DFT-PBE predicts that the (11$\bar{2}$0) face of CuInSe$_2$ (copper indium selenide) (space group R3m, rhombohedral) (8.3 Å film) has an E$_{surf}$ of 0.3 J/m².